First-principles data

Within PET-OMat-S (machine-learned potential), Ca4 Ni1 Pd3 Zn2 (C2) is found to have an incompressibility of 58 GPa.

N2 Pb1 Ti4 Zn1 (P-6m2) ((0001) in-plane biaxial strain of +1.6%) was studied in r2SCAN+SOC, where its volume equals 14 Å3/atom.